DFT results

Formula & Space group & System & Functional & Remark & Result \\
\hline
CaPd$_{6}$In$_{6}$ & Immm & - & DFT-r2SCAN & - & near-Fermi-level density of states (DOS, window half-width ≈ 0.4 eV) 0.484 states/eV per atom \\
TiMo$_{2}$TaSi$_{4}$ & Pmm2 & W replacing Mo (WMo) (next to 2 Mo, 6 Si and 4 Ta), 1 out of 8 & DFT-HSE06 & - & near-Fermi-level density of states (DOS, window half-width ≈ 0.4 eV) 0.355 states/eV per atom \\
TiMnGaC & P6$_{3}$mc & neutral Mn self-interstitial (Mn$_{i}$), supercell size: 32 atoms & DFT-PBEsol & - & near-Fermi-level density of states (DOS, window half-width ≈ 0.4 eV) 0.618 states/eV per atom; DOS spin polarization near E$_{F}$ 4.13 %; largest on-site spin moment 1.257 μB \\
Fe3PtN & Pm-3m & - & DFT-PBEsol & - & near-Fermi-level density of states (DOS, window half-width ≈ 0.4 eV) 0.864 states/eV per atom; DOS spin polarization near E$_{F}$ -53.11 %; largest on-site spin moment 2.311 μB \\
Hf$_{8}$C$_{3}$N$_{4}$ & C2/m & Ge replacing C (GeC) (site 1 of 2), 1 out of 6 & DFT-HSE06 & - & near-Fermi-level density of states (DOS, window half-width ≈ 0.4 eV) 0.198 states/eV per atom \\
Sn4Cd5PbSe2Te8 & Amm2 & - & vdW-DF & - & near-Fermi-level density of states (DOS, window half-width ≈ 0.4 eV) 0.189 states/eV per atom \\
In$_{3}$Al$_{4}$P$_{4}$Sb$_{3}$ & R3m & neutral Sb vacancy (VSb) (site 2 of 3), supercell size: 42 atoms & DFT-HSE06 & - & near-Fermi-level density of states (DOS, window half-width ≈ 0.4 eV) 0.083 states/eV per atom \\
IrCo$_{5}$ & Cm & neutral Ir on the Co site (IrCo) (site 4 of 5), supercell size: 36 atoms & DFT-PBEsol & - & near-Fermi-level density of states (DOS, window half-width ≈ 0.4 eV) 1.149 states/eV per atom; DOS spin polarization near E$_{F}$ -14.20 %; total magnetization of the cell 46.35 μB; largest on-site spin moment 1.780 μB \\
Pd$_{10}$ZnAg & C2/m & - & DFT-PBEsol & - & near-Fermi-level density of states (DOS, window half-width ≈ 0.4 eV) 1.264 states/eV per atom; Voigt–Reuss–Hill shear modulus 53.76 GPa; polycrystalline Young's modulus (Hill) 147.3 GPa; max. Γ phonon freq. (computed cell) 230.5 cm⁻¹; ΔE$_{mix}$ vs. C2/m Pd$_{5}$Zn and C2/m Pd$_{5}$Ag -3.233 meV per atom; polycrystalline Poisson's ratio ν (Hill average) 0.370 \\
Ba$_{3}$LaFe$_{2}$O$_{9}$ & P$\bar{3}$m1 & neutral La on the Ba site (LaBa) (12-fold site), supercell size: 30 atoms & N12 & doubtful: the average over energy may be far from the value at the Fermi level itself, and can even change the other way & near-Fermi-level density of states (DOS, window half-width ≈ 0.4 eV) 0.360 states/eV per atom \\
Zr$_{5}$Te$_{6}$ & P$\bar{3}$m1 & - & r2SCAN+SOC & - & near-Fermi-level density of states (DOS, window half-width ≈ 0.4 eV) 0.558 states/eV per atom \\
BaZn$_{2}$Al$_{4}$Ga & Immm & - & DFT-r2SCAN & - & near-Fermi-level density of states (DOS, window half-width ≈ 0.4 eV) 0.242 states/eV per atom; ΔE$_{mix}$ vs. Immm BaZn$_{2}$Al$_{5}$ and Immm BaZn$_{2}$Ga$_{5}$ 8.501 meV per atom \\
In$_{8}$Te$_{3}$Se$_{2}$S$_{3}$ & Cm & neutral Te vacancy (VTe) (site 1 of 3), supercell size: 48 atoms & DFT-r2SCAN & - & near-Fermi-level density of states (DOS, window half-width ≈ 0.4 eV) 0.291 states/eV per atom \\
filled beta-Mn-type Mo$_{3}$Pd$_{2}$N & - & - & r2SCAN+D3(BJ) & - & near-Fermi-level density of states (DOS, window half-width ≈ 0.4 eV) 0.500 states/eV per atom \\
Ti$_{5}$MoC$_{4}$Si$_{2}$ & P3m1 & - & DFT-HSE06 & - & near-Fermi-level density of states (DOS, window half-width ≈ 0.4 eV) 0.239 states/eV per atom \\
Ba$_{3}$Sr$_{2}$In$_{4}$ & P$\bar{3}$m1 & Hf replacing Sr (HfSr), 1 out of 8 & r2SCAN+SOC & - & near-Fermi-level density of states (DOS, window half-width ≈ 0.4 eV) 0.692 states/eV per atom \\
Ta$_{5}$VSn$_{2}$ & P$\bar{4}$m2 & Hf replacing vanadium (Hf$_{V}$), 1 out of 4 & DFT-HSE06 & - & near-Fermi-level density of states (DOS, window half-width ≈ 0.4 eV) 0.777 states/eV per atom \\
face-centered cubic Ir & - & Cr at a substitutional site (CrIr), 1 out of 27 & HSE03 & - & near-Fermi-level density of states (DOS, window half-width ≈ 0.4 eV) 0.657 states/eV per atom \\
V$_{2}$AlC MAX phase & - & - & HSEsol & - & near-Fermi-level density of states (DOS, window half-width ≈ 0.4 eV) 0.378 states/eV per atom \\
Mg$_{4}$Ir$_{2}$GeSi & P$\bar{6}$m2 & As replacing Ge (AsGe), 1 out of 4 & DFT-HSE06 & - & near-Fermi-level density of states (DOS, window half-width ≈ 0.4 eV) 0.166 states/eV per atom \\
Ag$_{14}$GaSn & Amm2 & - & rVV10 & - & near-Fermi-level density of states (DOS, window half-width ≈ 0.4 eV) 0.285 states/eV per atom \\
Mg$_{3}$HfNi$_{8}$ & Cm & - & DFT-HSE06 & - & near-Fermi-level density of states (DOS, window half-width ≈ 0.4 eV) 0.534 states/eV per atom \\
Ta2Co3Ni3Al4 & I4/mmm & - & WC & - & near-Fermi-level density of states (DOS, window half-width ≈ 0.4 eV) 0.673 states/eV per atom \\
HfAs & Cmcm & - & r2SCAN+SOC & - & near-Fermi-level density of states (DOS, window half-width ≈ 0.4 eV) 0.398 states/eV per atom \\